DFT results

tetragonal NbK<sub>3</sub>Se<sub>4</sub> (space group P-42<sub>1</sub>c, No. 114) by GGA-PBE -> density 3.20 g/cm³, energy above competing phases 19 meV/atom, cohesive energy 3.63 eV/atom
Ca2Ir2Pt7B5 (space group Cm) by r²SCAN -> density 13.14 g/cm³, energy above competing phases 23 meV/atom, cohesive energy 6.15 eV/atom, states at Fermi level 0.31 per eV per atom
orthorhombic CoCsO<sub>2</sub> (space group P2<sub>1</sub>2<sub>1</sub>2<sub>1</sub>, No. 19) by PBE+U -> density 4.94 g/cm³
orthorhombic Ir<sub>2</sub>V (space group Immm, No. 71) by GGA-PBE -> density 17.09 g/cm³, energy above competing phases 148 meV/atom, cohesive energy 7.05 eV/atom, states at Fermi level 0.96 per eV per atom
rhombohedral Ti<sub>2</sub>NaO<sub>2</sub> (space group R-3m, No. 166) by r²SCAN -> density 4.19 g/cm³, energy above competing phases 15 meV/atom, cohesive energy 5.45 eV/atom, states at Fermi level 0.37 per eV per atom
rhombohedral CrMgN<sub>2</sub> (space group R-3m, No. 166) by r²SCAN -> density 4.71 g/cm³, cohesive energy 4.53 eV/atom, states at Fermi level 0.69 per eV per atom
trigonal ZrCs<sub>2</sub>F<sub>6</sub> (space group P-3m1, No. 164) by GGA-PBE -> density 4.11 g/cm³, energy above competing phases -57 meV/atom, cohesive energy 5.05 eV/atom
orthorhombic CrMnTe<sub>2</sub>I (space group Pnma, No. 62) by r²SCAN -> density 5.69 g/cm³, energy above competing phases 43 meV/atom, cohesive energy 3.07 eV/atom
hexagonal BiBO<sub>3</sub> (space group P6<sub>3</sub>22, No. 182) by r²SCAN -> density 6.77 g/cm³, energy above competing phases 29 meV/atom, cohesive energy 5.32 eV/atom
Mn4FeIr (space group Cmmm) by r²SCAN -> density 9.67 g/cm³, energy above competing phases 56 meV/atom, cohesive energy 4.30 eV/atom, states at Fermi level 0.45 per eV per atom
triclinic ZrBe<sub>2</sub>Ca<sub>2</sub>N<sub>4</sub> (space group P-1, No. 2) by r²SCAN -> density 3.91 g/cm³, cohesive energy 5.51 eV/atom
tetragonal WCuCsSe<sub>4</sub> (space group I-4, No. 82) by r2SCAN+rVV10 -> density 5.75 g/cm³, energy above competing phases -21 meV/atom, cohesive energy 4.17 eV/atom